Q: What does r2SCAN+rVV10 give for Rh$_5$CuAl$_6$ (Cmmm, #65)?
A: The density of states within about 0.4 eV of the Fermi energy is 0.358 states/eV per atom.

Q: What does DFT (PBEsol) give for triclinic Sn4Zn4SeSTe6 (P-1)?
A: The density of states within about 0.4 eV of the Fermi energy is 0.279 states/eV per atom.

Q: What does vdW-DF3-opt1 give for In7Sn5 (Pmm2) (remark: doubtful)?
A: The density of states within about 0.4 eV of the Fermi energy is 0.447 states/eV per atom.

Q: What does r2SCAN+rVV10 give for Cu4IrNiAl6 (P4mm, no. 99) (on the lattice of Ru4IrNiAl6)?
A: The density of states within about 0.4 eV of the Fermi energy is 0.248 states/eV per atom.

Q: What does vdW-DF-C09 give for Ni12AlSb3 (P4/mmm)?
A: The density of states within about 0.4 eV of the Fermi energy is 0.708 states/eV per atom.

Task: estimate the DFT (r2SCAN) result for Sc$_4$Mn$_2$Fe$_2$Si$_3$Ge (Pm, #6) (under biaxial strain of +3% in the (010) plane).
Answer: density of states within about 0.4 eV of the Fermi energy 0.636 states/eV per atom, degree of spin polarisation around E$_F$ -22.21 %, maximum site-projected spin moment 3.590 μ_B, energy relative to the unstrained structure 12.62 meV per atom and average in-plane stress (σ$_{xx}$ + σ$_{yy}$)/2 (tensile > 0) 3.861 GPa

Task: estimate the MN15-L result for Cu$_4$Sb$_6$N$_{12}$O (I$\bar{4}$3m, #217).
Answer: density of states within about 0.4 eV of the Fermi energy 0.610 states/eV per atom

Q: What does DFT (r2SCAN) give for La$_5$Zn$_3$ (P6$_3$/mcm, #193)?
A: The density of states within about 0.4 eV of the Fermi energy is 1.214 states/eV per atom.

Q: What does TM give for W$_2$TiMoTe$_8$ (Pmm2, #25)?
A: The density of states within about 0.4 eV of the Fermi energy is 0.461 states/eV per atom.

Q: What does DFT (PBEsol) give for Ag$_2$BiPO$_6$ (C2/m, #12) (lattice fixed to that of Ag$_2$VPO$_6$)?
A: The density of states within about 0.4 eV of the Fermi energy is 0.377 states/eV per atom.

Task: estimate the OFR2 result for VSn$_2$PtS$_8$ (P2/m, #10).
Answer: density of states within about 0.4 eV of the Fermi energy 0.291 states/eV per atom, degree of spin polarisation around E$_F$ 54.69 % and maximum site-projected spin moment 1.199 μ_B

Q: What does DFT (r2SCAN) give for Fe3Ir2PdNi6 (Pmm2) (+1.2% biaxial strain in the (001) plane)?
A: The density of states within about 0.4 eV of the Fermi energy is 0.691 states/eV per atom, the degree of spin polarisation around E$_F$ is -30.27 % and the maximum site-projected spin moment is 3.222 μ_B.